First-principles data

AlSc [Pm-3m, cubic], free-standing (111) nanofilm (thickness 3.02 nm), 31 atomic layers, both faces Al-terminated / DFT-r2SCAN / geometry-optimised interlayer separation (layers 1 and 2 from the top): 0.774 Å / geometry-optimised interlayer separation (layers 2 and 3 from the top): 0.908 Å / geometry-optimised interlayer separation (layers 3 and 4 from the top): 1.107 Å
clean m-HfO₂(-111), Si atom (bonded to 3 Cl and Si) of intact adsorbed Si2Cl6, coverage 0.76 per nm² / r2SCAN on r2SCAN+rVV10 geometries (remark: at best metastable, as a reacted form is lower) / Bader effective charge of silicon in the ground state: 1.98 e / Bader atomic charge q(Si) in the core-hole final state, hole charge counted: 1.32 e / ΔN_Bader of the adsorbate (core-hole state minus ground state, overestimates charge transfer): 0.18
amorphous ternary oxide containing gallium and zinc in a mole ratio of 5 to 1, O atom (bonded to 3 Ga; 3.94 Å from the defect) at an O vacancy holding two H (charge 0; as two H on metals; the missing O was bonded to 3 Ga; nearest metals Ga at 1.7 Å, Ga at 1.9 Å, Ga at 2.0 Å, Ga at 3.2 Å and Zn at 3.2 Å) / DFT-r2SCAN (remark: not checked against measurements; a learned potential made the glass; includes a lasting rearrangement of the glass; with the core hole its sign may differ) / O 1s XPS binding energy shift (initial-state approximation) referenced to the mean of all O sites in the defect-free film: 0.21 eV / initial-state O 1s core-level shift (CLS) from the same atom's binding energy in the pristine structure: -0.14 eV
fluorinated wurtzite-phase ZnO(10-10) carrying 11.9 F/nm², surface Zn atom (bonded to O and 2 F, and to 2 F of the adsorbate; 2.7 Å below the adsorbate-free surface's top heavy atom) beside reacted F2 (split into 2 × F (on Zn)), coverage 0.75 per nm² / r2SCAN ΔSCF on r2SCAN+rVV10 geometries (remark: its lab check passed, but had no case like this; the surface is metastable, as it has a lower form; its calibration, in a metal, may not carry over; other products may be lower) / BE(Zn 2p3/2) relative to E_vac of the surface prior to adsorption (single-line experimental calibration): 1028.99 eV
gaseous NbCl4(NHtBu), name: (tert-butylamido)tetrachloroniobium / ωB97X-D3(BJ) / Nb Hirshfeld charge: 0.77 e / minimum Hirshfeld charge on a single Cl atom: -0.22 e / most positive chlorine Hirshfeld atomic charge: -0.18 e / Hirshfeld fragment charge, NH-t-Bu: 0.06 e
F dopant on the O sublattice at the (100)-plane 180° domain wall in tetragonal BaTiO₃, with a and b clamped to SrTiO3, charge +1, defect at (0.5, 0.5, 0) of the non-polar parent's cell, one defect per 65 Å² of wall, wall moving held flat / r2SCAN on r2SCAN+rVV10 geometries (remark: not checked against measurements) / domain-wall motion barrier without the defect, for the same wall area: 0.337 eV
amorphous In-Ga-Zn oxide (In:Ga:Zn = 10:1:1), In atom (bonded to 6 O; 3.50 Å from the defect) at an O vacancy (charge +2; the missing O was bonded to 4 In; nearest metals In at 2.2 Å, In at 2.4 Å, In at 2.7 Å, In at 2.8 Å and In at 3.5 Å) / DFT-r2SCAN (remark: not checked against measurements; a learned potential made the glass; without the cell's charged background, about 0.2 eV higher per unit of positive charge; with the core hole its sign may differ) / In 1s XPS binding energy shift (initial-state approximation) referenced to the mean of all In sites in the defect-free film: 0.08 eV / initial-state In 1s core-level shift (CLS) from the same atom's binding energy in the pristine structure: 0.28 eV
β-Si₃N₄(0001) with 6.0 NH₂/nm² and 6.0 NH/nm², band of the Si-N stretch of NH2 bonded to Si (2 modes per cell) at the reacting site after the step N-H* + Si(nPr)(OMe)3 → N-Si(nPr)(OMe)2* + MeOH, 1.5 nm² cell / DFT-PBEsol (remark: not checked against measurements; the product may have lower forms; rough, from few k-points) / in-plane IR intensity per cell (x + y): 220 km/mol
bare WC(0001), ending in W, ordered monolayer of the phosphonic acid C8H19O3P (R-PO(OH)2 → RPO3H* + ½ H2, R = octyl), 3.42 molecules per nm², 1 per cell / r2SCAN+rVV10 on rev-vdW-DF2 geometries (remark: not checked against measurements) / average reaction energy per adsorbate (uncoated surface and gas as reference, negative = favourable): -3.22 eV / work function Φ of the uncoated substrate: 5.14 eV
Cd-S bond-breaking step in wet etching of CdS (modeled by the Cd(OH)(H₂O)₂-SH cluster) by liquid water, 3 further explicit waters, in pure water, hydrolysis / ωB97M-V/C-PCM//B3LYP-D4 (remark: this method missed its lab check; the change with temperature is unreliable; the metal has fewer neighbors than in many solids, so may react far more easily than its film; the metal may hold too few waters; ωB97M-V's barriers on metals are below measured ones) / per-bond log10 TST rate (rate in s⁻¹) in water alone at T = 80 °C: 3.1 / per-bond log10 TST rate (rate in s⁻¹) in water alone at T = 160 °C: 4.2
interstitial gallium near the interface between amorphous Al₂O₃ and the underlying amorphous InGa₃Zn₂O₈, 2.3 Å into the amorphous InGa3Zn2O8 from interface 1, bonded to 4 O at charge +3 / HISS (remark: one site in one model; shallow levels aren't counted; includes a wider rearrangement of the stack) / q for E_VBM ≤ E_F ≤ E_CBM in a-InGa₃Zn₂O₈: 3 e
N on O's site in amorphous Ga-Zn oxide (Ga:Zn = 1:1), at an O site originally bonded to Ga at 1.85 Å, Ga at 1.89 Å, Zn at 1.97 Å / DD-PBE0 (remark: a learned potential made the glass; not checked against measurements, and a related check on crystals missed; a single hole may be bound too weakly; one site in one model; includes a lasting rearrangement of the glass) / effective electron–electron correlation energy U: 0.18 eV
Ru2Al3 [I4/mmm], dissolved Zn, rich limits set by the pure elements or spontaneous vacancies, ignoring other compounds / RPBE on r2SCAN geometries (remark: the same calculation in r2SCAN missed its lab check; this route is in doubt) / activation energy for Ru-vacancy-mediated diffusion at equilibrium under Ru-rich conditions, referenced to the most stable site: 6.53 eV / equilibrium activation energy Q for diffusion via Al vacancies in the Ru-rich limit, measured from its lowest-energy site: 2.56 eV / equilibrium activation energy Q for diffusion via Ru vacancies in the Al-rich limit, measured from its lowest-energy site: 3.35 eV / activation energy for Al-vacancy-mediated diffusion at equilibrium under Al-rich conditions, referenced to the most stable site: 4.99 eV
antipolar Pbca-HfO₂ with 12.5% of the host cations replaced by scandium and 3.12% of the oxygen sites left vacant to compensate, clamped to the polar phase's (001) plane at +2% biaxial strain, in its own lowest orientation, one quasi-random Hf28Sc4O62 cell / HSE06 on r2SCAN+rVV10 geometries (remark: not checked against measurements) / calculated bandgap (counting any defect levels): 5.31 eV
*CO₂ → *CO + *O on Ir(211) predosed with oxygen to 9.1 atoms nm⁻², 1.09 nm² cell / rev-vdW-DF2 (remark: this method missed its lab check on clean surfaces' barriers; the layer has a lower arrangement that the search missed; the layer rearranges into a higher form than its reference, and a lower one may exist; the search may have missed a lower arrangement of the layer; it binds differently on the clean surface) / ΔE_a,app (covered − clean), with gas-phase reference states: 1.21 eV
α-quartz SiO2(0001) with 9.7 F per nm², etch step (*O)2SiF2 + H(g) → (*O)SiHF2 + *O• (H• breaking the Si-O back bond, from the Si side), 1.44 nm² cell / r2SCAN+rVV10 (remark: charges from the smooth valence density) / Bader charge on the reacting O in the TS: -1.07 e / Bader charge on the reacting Si in the TS: 3.15 e / Bader charge on the reacting H in the TS: -0.60 e
Zr in place of one Rh atom in the top plane of the Rh(100) surface / BEEF-vdW on rescaled rev-vdW-DF2 geometries (remark: the same calculation in rev-vdW-DF2 missed its lab check on pure metals) / substitution energy of Zr for Rh relative to bulk Zr and bulk Rh: -2.40 eV / segregation energy relative to the equivalent site 3.7 Å below the surface (negative if this site is favored): -0.32 eV
loss of H⁺ from [Mn(C₂H₇NO)(H₂O)₄]²⁺ to form [Mn(C₂H₇NO)(OH)(H₂O)₃]⁺ in aqueous solution, ligand, in any protonation state: ethanolamine / ωB97M-V/SMD//B3LYP-D4 with 12 explicit outer waters (remark: this method missed its lab check; the method's mean absolute error on like measurements is 1.6 log units; a structure keeps a stray imaginary mode) / −log₁₀ K_a (T = 25 °C): 7.7 / standard Gibbs free energy change for the reaction at 25 °C: 44.0 kJ/mol
clean AlN(000-1)-2×2 with Al adatoms, neutral Sc atom on Al's site, 1.00 nm² cell / HSE06-D3(BJ)//r2SCAN+rVV10 (remark: r2SCAN+rVV10 missed its lab check) / segregation energy from the sixth atomic layer to an adatom site, negative if favourable: -1.72 eV / segregation energy from the sixth atomic layer to the second atomic layer, negative if favourable: -1.40 eV / layer-6-to-layer-4 segregation energy, negative values favour segregation: 0.01 eV
GaN(0001) at an Cl coverage of 3/4 relative to the outermost Ga atoms, one impact of a neutral 5 eV H atom, incident along the normal, aimed at a point 0.1 Å from the highest Ga atom, on a line that passes 1.78 Å from Cl 1.8 Å above the top and 1.85 Å from Cl 1.8 Å above the top, slab at 0 K, at the moment of the greatest force on the projectile / r2SCAN molecular dynamics (remark: one trajectory, not a mean) / force on the bombarding species: 25.2 eV/Å / projectile–nearest Ga distance: 1.05 Å / depth z of the projectile (z = 0 at the topmost host atom, z > 0 below): -1.04 Å / kinetic energy of the projectile: 0.22 eV
hydrogenated amorphous silicon, with 10% H (modelled as H12Si108), reaction Si-H + HBr → Si-Br + H2 of one molecule with one Si-H bond, at one 1.5 Å bond picked as typical, with the attacked Si bonded to H at 1.50, Si at 2.38, Si at 2.39 and Si at 2.41 Å, and the leaving H to 1 Si / r2SCAN+rVV10 (remark: a learned potential made the glass; some cells of the glass have a lower form) / zero-point correction ΔE_ZPE for the intact molecule adjacent to the bond before reaction (vs. isolated molecule and pristine glass): 0.04 eV / zero-point correction to E_TS, with the free gas and the empty glass as reference: 0.02 eV / ΔZPE of reaction (free gas + empty glass → reacted glass + gas-phase by-product): -0.07 eV
gas-phase dissociative electron attachment e⁻ + GeMe3(OSiH3) → GeMe2(OSiH3)⁻ + CH3 / CCSD(T)//ωB97X-D3(BJ) (remark: not checked against measurements) / 0 K thermochemical limit for the reaction: 1.62 eV
otherwise H-terminated Ge(001)-(2×1), reaction PCl3(g) → PCl2* + Cl* (dissociative adsorption) at the two atoms of one dimer (bare Ge and bare Ge), 2.56 nm² cell / transition-state theory on HSE06-D3(BJ)//r2SCAN+rVV10 with a ωB97M-V cluster correction (remark: r2SCAN+rVV10 missed its lab check on barriers; a higher saddle may lie on the way) / log₁₀ of the rate of crossing the barrier from the gas, per free site, in s⁻¹, at p = 1 Torr and T = 300 °C: 0.8 / log₁₀ of the rate of crossing the barrier from the gas, per free site, in s⁻¹, at p = 1 Torr and T = 400 °C: 0.8 / log₁₀ of the rate of crossing the barrier from the gas, per free site, in s⁻¹, at p = 1 Torr and T = 500 °C: 0.9 / log10 of the surface reaction rate constant in s⁻¹, starting from the adsorbed state, at 300 °C: 5.4 / log10 of the surface reaction rate constant in s⁻¹, starting from the adsorbed state, at 400 °C: 6.5 / log10 of the surface reaction rate constant in s⁻¹, starting from the adsorbed state, at 500 °C: 7.3
H-precovered (17.6 atoms/nm²), Si-terminated C54-TiSi₂(111) with adsorbed TiBr₄, 1.36 nm² cell / rev-vdW-DF2 (remark: this method missed its lab check on clean surfaces; the surface itself rearranges; an adsorbed state may be short-lived; the layer has a lower arrangement that the search missed; the search may have missed a lower arrangement of the layer; may include a further rebuilding of the surface) / adsorption energy (negative values indicate binding): -0.49 eV